DFT results

Compound & Symmetry & Functional & Result \\
\hline
orthorhombic Sc$_{6}$Ag$_{5}$Zn & Cmmm, #65 & r2SCAN meta-GGA & enthalpy of formation -0.29 eV/atom \\
monoclinic Ba$_{2}$ThCd$_{2}$Sb$_{4}$ & C2/m, #12 & r²SCAN+rVV10 & mean atoms-in-molecules (AIM) basin volume for Ba 29.7 Å³; mean atoms-in-molecules (AIM) basin volume for Th 25.0 Å³; mean atoms-in-molecules (AIM) basin volume for Cd 23.1 Å³; mean atoms-in-molecules (AIM) basin volume for Sb 42.2 Å³ \\